Calculated properties

When Hf5Ti3C8 [C2/m] is calculated with PBEsol (remark: doubtful: the cell and its end members may not have kept one structure), the energy of mixing from TiC and HfC in the P63/mmc structure is 40.49 meV/atom.